DFT results

r2SCAN on r2SCAN+rVV10 geometries predicts that a C atom (bonded to 4 C) of intact adsorbed tBuCOOH on O(2×1)/Mo(110) with threefold-hollow adsorption at θ_O = 0.5 (coverage 0.89 per nm²) has a ground-state Bader charge of C of 0.12 e.
r2SCAN on r2SCAN+rVV10 geometries predicts that a Cl atom (bonded to Ta) of intact adsorbed TaCl5 on adsorbate-free Ru (0001) facet (coverage 0.99 per nm²) has a ground-state Bader charge of Cl of -0.57 e.
RPBE//r2SCAN+rVV10 gives the etch step *In + *OH + HCl(g) → *In-Cl + H2O(g) (HCl turning OH into H2O, with its Cl going to In; once the site has reacted with 1 HCl) on bare amorphous InGaZnO4 (1.16 nm² cell) (remark: not checked against measurements; one patch of a glass that a learned potential made; the reference surface relaxed to a lower form) an activation energy from the adsorbed state of 0.34 eV and a transition state energy with respect to the separated reactants of 0.18 eV.
HSE06 gives the Si–H complex (Si_N–Hᵢ) in β-Si₃N₄ (charge +1, spin 1/2, on the N site with 3 Si at a mean 1.74 Å, about Cs symmetry) (remark: this charge is never the stable one) a total spin population on the H atoms of 0.00 electrons, a total spin population on the N atoms of 0.39 electrons and a total spin population on the Si atoms of 0.61 electrons.
ωB97M-V//ωB97X-D3(BJ) predicts that the gas-phase dissociative ionization e⁻ + InMe2(CH2Ph) → InMe(CH2Ph)⁺ + CH3 + 2 e⁻ (remark: not checked against measurements) has a reaction threshold energy from thermochemistry at 0 K of 8.46 eV.
transition-state theory on HSE06-D3(BJ)//r2SCAN+rVV10 predicts that the reaction O-[C4H12NSi]* + HfCl4 → O-HfCl3* + [C4H12NSi]Cl at a full inhibitor layer of bis(dimethylamino)dimethylsilane (bound by SiMe2(NMe2)2 + H* → SiC4H12N* + C2H7N; 1.4 per nm²) on Cu2O(100) with 5.6 bridging OH per nm² (a model of copper's native oxide) (1.43 nm² cell, gas at 10 Pa) (remark: not checked against measurements; with estimated vibrations) has a log10 of the net rate per site in s⁻¹ at 150 °C, ignoring competing reactions of -14.4, a log10 of the net rate per site in s⁻¹ at 250 °C, ignoring competing reactions of -9.2 and a log10 of the net rate per site in s⁻¹ at 350 °C, ignoring competing reactions of -5.8.
PBEsol + Boltzmann transport with electron-phonon scattering gives In₂PdLi (Fm3̄m, #225) (remark: the same calculation in r2SCAN missed its lab check on Hall coefficients for a constant mean free path) a low-field ordinary Hall constant at 295 K (positive if hole-like) of 1.21 ×10⁻¹⁰ m³/C and a phonon-limited Hall mobility μH at 295 K of 12 cm² V⁻¹ s⁻¹.
a collision-limit estimate on ωB97M(2)//PBE0-D3(BJ) gives the gas-phase reaction GaMe2(acac) → GaMe(acac) + Me (acac: acetylacetonato) (remark: not checked against measurements) a log10 of the upper-bound first-order rate constant (s⁻¹) in the high-pressure limit at 200 °C of -18.3, a log10 of the upper-bound first-order rate constant (s⁻¹) in the high-pressure limit at 300 °C of -11.9 and a log10 of the upper-bound first-order rate constant (s⁻¹) in the high-pressure limit at 400 °C of -7.3.
HSE06 gives Sb at the Si position (Sb_Si) in α-quartz SiO₂ (charge 0, spin 1/2, about C1 symmetry, nucleus: Si with 4 O at 1.60 to 1.63 Å, 3.08 Å from the atom with the most spin) (remark: the isotropic part lacks core polarization) a Si-29 contact hyperfine constant of 10.3 MHz and an A_dip(²⁹Si) (A∥ = A_iso + 2A_dip) of -0.62 MHz.
PBEsol on HSE06 geometries predicts that Sb on Si's site next to interstitial Si in diamond cubic Si (Fd-3m) (charge 0, spin 1/2, about Cs symmetry, nucleus: Sb with 2 Si at 2.45 to 2.47 Å, part of the defect and with the most spin) (remark: the isotropic part lacks core polarization; in a test radical the isotropic part was over 25% off the all-electron value) has an isotropic ¹²¹Sb hyperfine coupling constant of -27.7 MHz and an axial hyperfine parameter b of ¹²¹Sb (A∥ = A_iso + 2b) of 251 MHz.
r2SCAN+rVV10 gives the reaction Si-Si + HF → Si-F + H-Si of one molecule with one Si-Si bond in amorphous Si₄₀O₇₀ cell representing SiOₓ at x = 1.75 (at one 2.35 Å bond picked for a low product, with the attacked Si bonded to 3 O and 1 Si, and the leaving Si to 3 O and 1 Si at angles of 106°, 111° and 113° to the bond, at the transition state) (remark: the glass is a bond-switching model; other bonds change too) an imaginary frequency (rest of the glass fixed) of 890 cm^-1, an internuclear distance r(Si–Si), attacked atom to leaving atom of 2.63 Å, a Si–F_mol distance at the attacked Si of 2.10 Å, a distance d(F–H) between the molecule's F and the H being transferred of 1.24 Å and a distance between the leaving Si and the transferred H of 1.74 Å.
optB86b-vdW predicts that a 5-layer stack of BN in Ab Ba Ac Ba Ab stacking (sites lettered from the bottom, anions in capitals) (remark: not checked against measurements) has a vacuum-aligned VBM (upper-side vacuum) of -6.007 eV and an EC − E_vac,top of -1.714 eV.
transition-state theory with Eckart tunneling on PW6B95-D3(BJ)//ωB97X-D3(BJ) gives the gas-phase silylation TiBr4 + Si2H6 → Ti(SiH3)Br3 + SiH3Br (remark: not checked against measurements) a log₁₀[k∞(100 °C)/(cm³ molec⁻¹ s⁻¹)] of -34.0, a log₁₀[k∞(200 °C)/(cm³ molec⁻¹ s⁻¹)] of -29.8, a log₁₀[k∞(300 °C)/(cm³ molec⁻¹ s⁻¹)] of -27.1 and a log₁₀[k∞(400 °C)/(cm³ molec⁻¹ s⁻¹)] of -25.1.
transition-state theory with Eckart tunneling on ωB97M-V//ωB97X-D3(BJ) gives the gas-phase oxidative addition NbCp(CO)3 + Si2H6 → Nb(SiH3)2Cp(CO)3 (remark: this method missed its lab check on rates; overstated, as the saddle lies below the reactants; may be far slower at low pressure) a log10 per-collision reaction probability (HPL, 100 °C) of -3.9, a log10 per-collision reaction probability (HPL, 200 °C) of -4.3, a log10 per-collision reaction probability (HPL, 300 °C) of -4.6 and a log10 per-collision reaction probability (HPL, 400 °C) of -4.7.
vdW-DF2 gives H₂S on the bare nickel (111) surface (coverage 1.20 per nm², intact) (remark: at best metastable, as a reacted form is lower in r2SCAN+rVV10) a shortest bond from adsorbate S to surface Ni of 2.34 Å.
r2SCAN + Landauer transport predicts that interstitial O at the (131) twin boundary in C54 TiSi2 (1.37 solute atoms per nm², with a the shortest axis and c the longest) (remark: this method missed its lab check on pure metals' clean boundaries; may not be converged) has a change in specific resistance relative to the clean grain boundary of -0.15 fΩ m², an area-specific resistance of 1.79 fΩ m², an average reflection probability R of 52.8 % and an area-normalized Landauer conductance of 0.2945 ×10¹⁵ S/m².
CCSD(T)//PBE0-D3(BJ) gives the gas-phase reaction Sn(Me-amd)2 + H2O → Sn(OH)(Me-amd) + HMe-amd (Me-amd: N,N'-dimethylacetamidinato) (remark: not checked against measurements) an enthalpy of reaction at 298 K of 16.4 kJ/mol.
ωB97M-V//ωB97X-D3(BJ) predicts that the gas-phase dissociation Mg(NH2)(NEt2)⁺ → Mg(NH2)⁺ + NEt2 (remark: not checked against measurements) has a dissociation energy D_0 of 3.01 eV.
r2SCAN predicts that interstitial Ar in B-Ta2O5 (C2/c) (remark: a lower state may be missing; the spin is unsure; the guest may have taken a host atom's site) has an unpaired electron count at charge +3 of 1 and an Ar local moment for q = +3 (PAW sphere) of 0.00 μ_B.
r2SCAN+rVV10 predicts that one lead adatom on free-standing graphene bearing a Stone-Wales defect (where it lands, in a periodic sheet of 72 atoms) has a work function Φ from the vacuum level on the atom's side of 3.77 eV.
RPBE//r2SCAN+rVV10 gives the reaction CH3* + H* → CH4(g) (recombinative desorption) at two bonded surface atoms (Al-CH3 and N-H) on otherwise adsorbate-free GaN(101̄0) surface (1.32 nm² cell) (remark: not checked against measurements) an energy of reaction to the separated products of 1.06 eV.
ωB97M-V//PBE0-D3(BJ) gives the gas-phase reaction TiEt(NMe2)3 → Ti(NMe2)3 + Et a bond dissociation enthalpy at 298 K of 241.9 kJ/mol, a Gibbs free energy of reaction at 298 K and 1 bar of 187 kJ/mol, a Gibbs free energy of reaction at 500 K and 1 bar of 149 kJ/mol and a Gibbs free energy of reaction at 700 K and 1 bar of 112 kJ/mol.
transition-state theory on r2SCAN+rVV10 predicts that tetrakis(dimethylamido)hafnium adsorbed on a full inhibitor layer of hexafluoroacetylacetone (enol) (bound by Hhfac → C5HO2F6* + ½ H2; 2.0 per nm²) on bare W(110) (1.48 nm² cell, gas at 10 Pa) (remark: not checked against measurements; with estimated vibrations) has a common logarithm of the fraction of sites occupied by the intact molecule at equilibrium at 250 °C, disregarding reactions of -5.7.
r2SCAN+rVV10 predicts that Hf₀.₅Zr₀.₅O₂:Mg (Pca2₁, 6.25% cation-site substitution, 3.12% of O sites vacant for charge balance) ((001) film at +2% biaxial strain, one quasi-random Hf15Zr15Mg2O62 cell) has an average Born effective charge of Mg of 2.28 e, an average Born effective charge of Hf of 5.17 e, an average Born effective charge of Zr of 5.26 e and an average Born effective charge of O of -2.60 e.